GGA-PBEsol predicts that Ba2CuZnGa2 in P-6m2, no. 187 has a volume per atom of 26.4 Å3/atom.
GGA-PBEsol gives Hg2Ag3 in C2/m, no. 12 (at the lattice parameters of Au2Ag3) a near-Fermi-level density of states (DOS, window half-width ≈ 0.2 eV) of 0.257 states/eV per atom.